Li2AlIrO4 in P2/m, +2% biaxial strain in the (100) plane | r²SCAN (remark: without LO-TO splitting) | ω_max(Γ): 606 cm^-1
Cu3BiSe4 in P-43m | GGA-PBEsol (remark: without LO-TO splitting) | ω_max(Γ): 200 cm^-1
InAl3P2As2 in R3m, +2% biaxial strain in the (0001) plane | r²SCAN (remark: without LO-TO splitting) | ω_max(Γ): 447 cm^-1
IrCoCuAl in F-43m | r²SCAN (remark: without LO-TO splitting) | ω_max(Γ): 327 cm^-1
LuCoF6 in R-3 | r²SCAN (remark: doubtful: the run may have ended in a false, metastable or unconverged electronic or spin state; without LO-TO splitting) | ω_max(Γ): 609 cm^-1
ZrInSn2 in P4/mmm | HSE (remark: without LO-TO splitting) | ω_max(Γ): 153 cm^-1
Cs2K2OI2 in I4/mmm | SevenNet-l3i5 (machine-learned potential) (remark: without LO-TO splitting) | ω_max(Γ): 234 cm^-1
Ca2SnGeSe4 in P2/m | MACE-MPA-0 (machine-learned potential) (remark: without LO-TO splitting) | ω_max(Γ): 201 cm^-1
LaCuAl2Ga in I4mm | HSE (remark: without LO-TO splitting) | ω_max(Γ): 285 cm^-1
BaAgSeF in P4/nmm, +2% uniaxial strain along [100] | r²SCAN (remark: without LO-TO splitting) | ω_max(Γ): 264 cm^-1
ZnNi2Sb in Fm-3m | HSE (remark: without LO-TO splitting) | ω_max(Γ): 176 cm^-1
Al3P2As in I-4m2 | GFN1-xTB (tight binding) (remark: without LO-TO splitting) | ω_max(Γ): 406 cm^-1